* 4H-silicon carbide, Be replacing Si complexed with As replacing Si ($\mathrm{Be_{Si}}$–$\mathrm{As_{Si}}$), 4H polytype, charge 0, spin 1/2, on the hexagonal site of Si and the quasi-cubic site of Si, about C1 symmetry, nucleus: C with 1 Be at 1.82 Å and 3 Si at 1.84 to 1.86 Å, 3.2 Å from the atom with the most spin: r2SCAN on HSE06 geometries (remark: in a test radical the isotropic part was over 25% off the all-electron value) carbon-13 contact hyperfine coupling 15.4 MHz, b(¹³C) (where A∥ = a + 2b) 6.38 MHz
* carbon [Fd$\bar{3}$m], substitutional Si impurity complexed with a substitutional N impurity ($\mathrm{Si_{C}}$–$\mathrm{N_{C}}$), charge 0, spin 1/2, about Cs symmetry, nucleus: C with 3 C at 1.48 to 1.49 Å, with the most spin: DFT-HSE06 carbon-13 contact hyperfine coupling 184 MHz, b(¹³C) (where A∥ = a + 2b) 69.5 MHz, integrated spin magnetization in the atom's Voronoi volume 0.584 electrons, site-projected net spin of s character (PAW sphere) 0.037 electrons, N$_{p}$↑ − N$_{p}$↓ in the atom's PAW sphere 0.379 electrons